Simulation summary

RbKCd2As2 (rubidium potassium cadmium arsenide) (space group P-3m1)
functional: HSE06
a: 4.553 Å
c-axis length: 10.54 Å
D_calc: 4.383 g/cm³
mean NN distance: 2.990 Å
average distance from As to its 3 nearest neighbors: 2.629 Å

CuAl2O4 (copper aluminum oxide) (space group I41/amd), Cd incorporated on the Cu sublattice, 1 in 4
functional: PBEsol
a: 5.787 Å
c-axis length: 8.106 Å
average bond length at the dopant site (4 nearest neighbors): 2.076 Å
relative change in volume per atom: 2.963 %

PoS (space group P1)
functional: PBEsol
a: 4.043 Å
cell length b: 4.279 Å
c-axis length: 10.79 Å

LiAlSe2 (lithium aluminum selenide) (space group I-42d)
functional: HSE06
a: 5.867 Å
c-axis length: 10.78 Å

CsCaAt3 (space group Cmcm), I incorporated on the At sublattice (4-fold site), 5.56% I
functional: r2SCAN
a: 4.783 Å
cell length b: 16.25 Å
c-axis length: 12.42 Å
average bond length at the dopant site (2 nearest neighbors): 3.162 Å
relative change in volume per atom: -0.275 %

SiO2 (space group C2), vanadium incorporated on the Si sublattice (site 4 of 4), 25% V
functional: PBEsol
a: 8.005 Å
cell length b: 12.21 Å
c-axis length: 5.005 Å
average bond length at the dopant site (4 nearest neighbors): 1.776 Å
relative change in volume per atom: 7.781 %

Mg3Zn3S2Te4 (space group Cm)
functional: HSE06
a: 18.54 Å
cell length b: 4.276 Å
c-axis length: 8.609 Å

MgRh2NiC (space group P4/mmm), Ag substituting for Rh, 1 in 12
functional: r2SCAN
a: 4.070 Å
c-axis length: 3.761 Å
average bond length at the dopant site (2 nearest neighbors): 2.120 Å
relative change in volume per atom: 1.209 %

ScGeBiTe4 (space group R3m)
functional: rev-vdW-DF2
a: 4.243 Å
c-axis length: 41.14 Å
D_calc: 6.500 g/cm³
mean NN distance: 2.958 Å
mean interlayer distance: 13.71 Å

Fe-Cr-Mn compound Fe2CrMn (space group Immm)
functional: PBEsol
a: 3.938 Å
cell length b: 3.941 Å
c-axis length: 5.574 Å
D_calc: 8.393 g/cm³
mean NN distance: 2.412 Å
average distance from Cr to its 8 nearest neighbors: 2.413 Å

Ti5Sb3 (titanium antimonide), slab cut parallel to the (101) plane, about 7 Å thick
functional: PBEsol
a: 10.39 Å
cell length b: 11.70 Å
mean NN distance: 2.726 Å
z_max − z_min of the atomic positions: 5.647 Å

SrPd2P4, (100) film, about 10 Å thick (on the ordered crystal's own axes)
functional: PBEsol
a: 5.604 Å
cell length b: 6.883 Å
mean NN distance: 2.349 Å
z_max − z_min of the atomic positions: 10.12 Å

Ba2La4As3N2 (space group I4/mmm)
functional: r2SCAN
a: 4.917 Å
c-axis length: 25.84 Å

Cu3SiTe4 (space group I-42m), Co incorporated on the Cu sublattice (site 2 of 2), 1 in 12
functional: r2SCAN
a: 5.889 Å
c-axis length: 11.86 Å
average bond length at the dopant site (4 nearest neighbors): 2.556 Å
relative change in volume per atom: 0.290 %

HfNi4Al3 (space group P4/mmm), Pb substituting for Al (site 3 of 3), 1 in 12
functional: r2SCAN
a: 4.207 Å
c-axis length: 5.967 Å
average bond length at the dopant site (8 nearest neighbors): 2.656 Å
relative change in volume per atom: 2.653 %

BeZnTe2 (beryllium zinc telluride) (space group Pmn21), Sb incorporated on the Te sublattice (next to 3 Be and 1 Zn), 1 in 16
functional: r2SCAN
a: 4.146 Å
cell length b: 8.325 Å
c-axis length: 5.884 Å
average bond length at the dopant site (4 nearest neighbors): 2.474 Å
relative change in volume per atom: -0.334 %

RbLaTl2Br6 (rubidium lanthanum thallium bromide) (space group R3), Ba incorporated on the Rb sublattice, 1 in 4
functional: r2SCAN
a: 8.373 Å
c-axis length: 20.61 Å
average bond length at the dopant site (6 nearest neighbors): 3.237 Å
relative change in volume per atom: -0.800 %

Fe-Pd-Bi compound Fe2Pd9Bi (space group P4/mmm), Au incorporated on the Pd sublattice (site 2 of 4), 1 in 18
functional: PBEsol
a: 3.923 Å
c-axis length: 11.75 Å
average bond length at the dopant site (12 nearest neighbors): 2.754 Å
relative change in volume per atom: 0.702 %

HfZrN (space group P3m1), C substituting for N, 1 in 9
functional: r2SCAN
a: 3.261 Å
c-axis length: 5.232 Å
average bond length at the dopant site (6 nearest neighbors): 2.289 Å
relative change in volume per atom: 0.602 %

Ti3Ga (space group Pm-3n)
functional: r2SCAN
a: 5.054 Å

Pd3As (palladium arsenide) (space group P1)
functional: r2SCAN
a: 4.839 Å
cell length b: 7.514 Å
c-axis length: 7.514 Å

Sc2CoPt3Si4 (scandium cobalt platinum silicide) (space group P-4m2), Ga incorporated on the Si sublattice (site 3 of 3), 1 in 16
functional: r2SCAN
a: 3.865 Å
c-axis length: 10.44 Å
average bond length at the dopant site (5 nearest neighbors): 2.458 Å
relative change in volume per atom: 0.630 %

ilmenite-type ZnSnO3 (space group R-3), Co substituting for Sn, 1 in 8
functional: r2SCAN
a: 5.267 Å
c-axis length: 14.03 Å
average bond length at the dopant site (6 nearest neighbors): 1.999 Å
relative change in volume per atom: -1.422 %

wurtzite-stannite Cu2CdSiS4, Ga incorporated on the Cd sublattice, 1 in 4
functional: r2SCAN
a: 7.678 Å
cell length b: 6.397 Å
c-axis length: 6.208 Å
average bond length at the dopant site (4 nearest neighbors): 2.517 Å
relative change in volume per atom: -0.295 %